Computed values

ordered Sc<sub>0.125</sub>Al<sub>0.875</sub>N (space group #8), vanadium substituting for Sc, ordered phase of the alloy; r2SCAN meta-GGA; shortest V–N bond length, q = +1 1.88 Å; vanadium displacement from the lattice site in the +1 charge state 0.02 Å; shortest V–N bond length, q = -1 2.02 Å; vanadium displacement from the lattice site in the -1 charge state 0.10 Å
silicon carbodiimide nitride (space group #41), vanadium substituting for Si; DD-RSH-CAM; shortest V–N bond length, q = +1 1.75 Å; vanadium displacement from the lattice site in the +1 charge state 0.02 Å; shortest V–N bond length, q = 0 1.82 Å; vanadium displacement from the lattice site in the 0 charge state 0.09 Å; shortest V–N bond length, q = -1 1.91 Å; vanadium displacement from the lattice site in the -1 charge state 0.19 Å